| Crystal | Symmetry | Theory | Result |
|---|---|---|---|
| PuSnBr5 | P-1 | r2SCAN+rVV10 | magnetization 0.25 T |
| Mg2ScI6 | P-1 | r2SCAN+rVV10 | magnetization 0.037 T |
| V3O7 (trivanadium heptoxide) | P2_1 | r2SCAN+U | magnetization 0.11 T |
| SrMn2PN2 | P2_1 | r²SCAN | magnetization 0.18 T; spin polarization at E_F -44 % |
| K3Sc2NpSe6 | C2/m | r2SCAN+rVV10 | magnetization 0.14 T |
| CuRh2F11 | Iba2 | r2SCAN+rVV10 | magnetization 0.24 T |
| FrUS2 | P63/mmc | r2SCAN+rVV10 | magnetization 0.28 T; spin polarization at E_F 100 % |
| Cs2CoPu3O12 | P-1 | r2SCAN+U | magnetization 0.33 T |
| PuNF | P4/nmm | r²SCAN | magnetization 1.10 T |
| LaCu2F8 | C2 | r²SCAN | magnetization 0.25 T; spin polarization at E_F -100 % |
| KEuCr2O8 | C2/m | r²SCAN | magnetization 0.33 T |
| NaSr2AmTi4O12 | P-42m | r²SCAN | magnetization 0.30 T |
| Fe5Al4Si | P4/mmm | r²SCAN | magnetization 0.26 T; spin polarization at E_F -22 % |
| Ti3VFe2 | P4/mmm | r²SCAN | magnetization 0.047 T; spin polarization at E_F -11 % |